YFeC [P42/mmc], Co substituting for Fe, 1 in 8 / r2SCAN (remark: doubtful) / lattice constant a: 3.672 Å / lattice parameter c: 6.975 Å / average distance from the dopant site to its 2 nearest neighbors: 1.808 Å / change in average atomic volume: -0.298 %
Cl$_{3}$CrRb [P$\bar{1}$, triclinic], Cl$_{i}^{0}$, simulation box of 30 atoms / HSE06 (remark: not the ground state; doubtful) / calculated largest energy gap near the Fermi level: 1.984 eV
Ag3SiTe4 [Pmn21], (110) surface, 11.3 Å film / r2SCAN / work function: 5.26 eV
SeTe$_{7}$TiZr$_{3}$ [P3m1, trigonal], Ti$_{Te}^{0}$ (site 2 of 7), simulation box of 36 atoms / r2SCAN+D3(BJ) / average outward relaxation of the first-neighbor shell around the defect: -0.080 Å / max. displacement of host atoms: 0.163 Å
CaCoSb$_{2}$ [P4/nmm, tetragonal] / PBEsol / volume: 22.3 Å³/atom
STeW, 2D sheet / EV93 / calculated largest energy gap near the Fermi level: 1.405 eV / calculated E$_{LUMO}$ − E$_{HOMO}$: 1.405 eV
CNi$_{3}$Zn [Pm$\bar{3}$m, cubic], Cu$_{Zn}$, 1 out of 8 / TM / density of electronic states g(E) within roughly 0.4 eV on either side of the Fermi level: 0.671 states/eV per atom
Ag7Cu2 [P-1] / PBEsol / density of electronic states g(E) within roughly 0.2 eV on either side of the Fermi level: 0.255 states/eV per atom
CaNi3O4 [Pm-3n] / LDA / density of electronic states g(E) within roughly 0.4 eV on either side of the Fermi level: 0.406 states/eV per atom
HHoO [F$\bar{4}$3m, cubic] / PBEsol+SOC / largest atomic spin magnetic moment: 3.708 μ_B / largest single-atom μ$_{orb}$ (magnitude): 3.271 μ_B
MoRu$_{6}$(100) [C2/m, monoclinic], d$_{slab}$ = 8.4 Å / WC / work function: 4.20 eV
FeRuScZr(110) [F$\bar{4}$3m, cubic], d$_{slab}$ = 11.1 Å / vdW-DF-cx / work function: 4.23 eV